DFT results

* β-gallium oxide (C2/m), O_{i}–Hf_{Ga} complex, ground-state structure at each charge state q: DD-r2SCAN (remark: not checked against measurements) minimum principal component of the elastic dipole tensor, charge state +1, Fermi level at the valence band maximum (positive for expansion) 14.9 eV, P2 (principal elastic dipole components ordered P1 ≤ P2 ≤ P3, positive = expansive), q = +1, EF = E_VBM 18.8 eV, maximum principal elastic dipole, charge +1, EF − E_VBM = 0 (positive for expansion) 22.1 eV